Simulation summary

diamond cubic Si [Fd-3m], Pd on Si's site, charge -1, spin 1/2, about C1 symmetry, nucleus: Si with 3 Si at 2.34 to 2.37 Å and 1 Pd at 2.35 Å, 2.35 Å from the atom with the most spin / DD-PBE0 on HSE06 geometries (remark: not the lowest state that a search found; the ground state is unsure; rough, as it's sensitive to the k-mesh; the isotropic part lacks core polarization) / isotropic ²⁹Si hyperfine coupling a: -121 MHz / axial ²⁹Si hyperfine coupling b (A∥ = a + 2b): -18.2 MHz
β-silicon nitride, oxygen on the nitrogen site (O_N), charge -2, spin 1/2, on the N site with 3 Si at a mean 1.74 Å, about C1 symmetry, nucleus: Si with 1 O at 1.65 Å and 3 N at 1.75 to 1.82 Å, with the most spin / HSE (remark: this charge is never the stable one; the isotropic part lacks core polarization) / isotropic ²⁹Si hyperfine coupling a: -268 MHz / axial ²⁹Si hyperfine coupling b (A∥ = a + 2b): -25.6 MHz
4H-SiC [P63mc], N on C's site next to a vacancy of Si, 4H polytype, charge -1, spin 1, on the hexagonal site of C and the quasi-cubic site of Si, about Cs symmetry, nucleus: Si with 4 C at 1.82 to 1.92 Å, 3.67 Å from the atom with the most spin / PBEsol on HSE06 geometries (remark: the isotropic part lacks core polarization) / isotropic ²⁹Si hyperfine coupling a: 8.67 MHz / axial ²⁹Si hyperfine coupling b (A∥ = a + 2b): 0.04 MHz
zinc-blende SiGe, hydrogen–vacancy complex (H_i–V_Si), an ordered alloy, charge -1, spin 1, about C3v symmetry, nucleus: Si with 4 Ge at 2.40 to 2.41 Å, 6.19 Å from the atom with the most spin, mean of 6 alike / PBEsol on HSE06 geometries (remark: the isotropic part lacks core polarization) / isotropic ²⁹Si hyperfine coupling a: -5.25 MHz / axial ²⁹Si hyperfine coupling b (A∥ = a + 2b): -1.07 MHz
quartz (silica) [P3221], vacancy–hafnium complex (V_O–Hf_Si), charge +1, spin 1/2, about C1 symmetry, nucleus: Si with 3 O at 1.58 to 1.59 Å, with the most spin / PBEsol on HSE06 geometries (remark: this charge is never the stable one; the isotropic part lacks core polarization) / isotropic ²⁹Si hyperfine coupling a: -345 MHz / axial ²⁹Si hyperfine coupling b (A∥ = a + 2b): -27.0 MHz
Si2N2O [Cmc21], Fe on Si's site, charge 0, spin 2, about C1 symmetry, nucleus: Si with 1 O at 1.62 Å and 3 N at 1.70 to 1.73 Å, 3.11 Å from the atom with the most spin / HSE (remark: the isotropic part lacks core polarization) / isotropic ²⁹Si hyperfine coupling a: -4.66 MHz / axial ²⁹Si hyperfine coupling b (A∥ = a + 2b): -0.72 MHz
monoclinic hafnia [P21/c], silicon–carbon complex (Si_Hf–C_O), charge +3, spin 1/2, on the O site with 3 Hf at a mean 2.08 Å, about C1 symmetry, nucleus: Si with 4 O at 1.71 to 1.83 Å and 1 C at 1.84 Å, part of the defect, 1.84 Å from the atom with the most spin / r²SCAN on HSE06 geometries (remark: the isotropic part lacks core polarization) / isotropic ²⁹Si hyperfine coupling a: -53.7 MHz / axial ²⁹Si hyperfine coupling b (A∥ = a + 2b): -5.74 MHz